Simulation summary

According to DFT-r2SCAN, MnRu4Al3 [P4/mmm] has a K0 of 221 GPa.
According to DFT-r2SCAN, SnNb₆S₈ [P3̄] has a K0 of 104 GPa.
According to DFT-r2SCAN, AgGaGeO₄ [I4̄] has a K0 of 76 GPa.
At the DFT-r2SCAN level, MnNb₃Se₆ [P6₃22] shows a K0 of 65 GPa.
According to DFT-r2SCAN, Mg₇In₂Ga [P3m1] has a K0 of 43 GPa.
At the DFT-r2SCAN level, Gd₂Cu₂O₂SeS [P4mm] shows a K0 of 93 GPa.
According to r2SCAN+rVV10, Ba2MgGa2As4 [C2/m] has a K0 of 49 GPa.
At the DFT-r2SCAN level, La₄YGa₅ [P4/mmm] shows a K0 of 59 GPa.
According to DFT-r2SCAN, ScZrS₂ [R3m] has a K0 of 123 GPa.
According to DFT-r2SCAN, RuBiAs [P2₁/c] has a K0 of 111 GPa.
At the DFT-r2SCAN level, Ni₂SbTe₃ [C2/m] shows a K0 of 44 GPa.
According to DFT-r2SCAN, Ca₂Pt₂Au [Immm] has a K0 of 95 GPa.
According to DFT-r2SCAN, MnFeAlS₄ [P4₁22] has a K0 of 81 GPa.
According to r2SCAN+rVV10, PtAsS₄ [C2/m] has a K0 of 41 GPa.
At the DFT-r2SCAN level, Zn₃Ga₂Al₂ [P1̄] shows a K0 of 72 GPa.
According to DFT-r2SCAN, Pd₁₃S₂ [P1̄] has a K0 of 148 GPa.
At the DFT-r2SCAN level, HgZnS2 [I-42d] shows a K0 of 68 GPa.
According to r2SCAN+rVV10, Sr₂ZnBi₂ [Pbcm] has a K0 of 34 GPa.
According to DFT-r2SCAN, Ru₅AlGe₄ [P4/mmm] has a K0 of 233 GPa.
At the DFT-r2SCAN level, Lu2In [P63/mmc] shows a K0 of 64 GPa.
According to DFT-r2SCAN, LaPdAlN [P4/nmm] has a K0 of 122 GPa.
According to DFT-r2SCAN, Sm₃Cu₄Ge₄ [Immm] has a K0 of 103 GPa.
According to DFT-r2SCAN, Ca₃GaN₃ [P6₃/m] has a K0 of 88 GPa.
According to DFT-r2SCAN, Sc₇Ge₂Te₂ [Imm2] has a K0 of 78 GPa.
At the DFT-r2SCAN level, MgNb₂Co₂ [P4/mbm] shows a K0 of 147 GPa.
At the DFT-r2SCAN level, K₂TiSi₃O₉ [R3] shows a K0 of 50 GPa.
At the DFT-r2SCAN level, Mg4HfAu5 [P4/mmm] shows a K0 of 99 GPa.
According to r2SCAN+rVV10, Y2SnTe [R-3m] has a K0 of 58 GPa.
According to DFT-r2SCAN, Ba₆Rh₂Pt [P3̄1m] has a K0 of 24 GPa.
According to DFT-r2SCAN, MnWN₂ [Pbcm] has a K0 of 267 GPa.
According to DFT-r2SCAN, Cu4SiP8 [I41/a] has a K0 of 97 GPa.
At the DFT-r2SCAN level, Zr₂MoPd [P4/mmm] shows a K0 of 151 GPa.